Ca2RhGaN in P4/mmm; r²SCAN; lowest q = 0 optical phonon frequency ν_opt (minus sign if imaginary) 23.93 cm^-1
monoclinic C₄O₆ in P2₁/c, monoclinic; rVV10; lowest q = 0 optical phonon frequency ν_opt (minus sign if imaginary) -165.8 cm^-1
rhombohedral YFrSe₂ in R3̄m, rhombohedral; r²SCAN; lowest q = 0 optical phonon frequency ν_opt (minus sign if imaginary) 47.50 cm^-1; direction-averaged optical dielectric constant 5.152; n_avg (long-wavelength limit, mean over directions) 2.270; birefringence (n_e − n_o) -0.121
AuSiAs in R3m, +3% uniaxial strain along [11-20]; r²SCAN; lowest q = 0 optical phonon frequency ν_opt (minus sign if imaginary) 84.82 cm^-1; direction-averaged optical dielectric constant 10.98; n_avg (long-wavelength limit, mean over directions) 3.314